DFT results

Crystal & Symmetry & Theory & ΔEf [eV atom⁻¹] \\
\hline
Ni12Si5 & I4/m & r2SCAN & -0.48 \\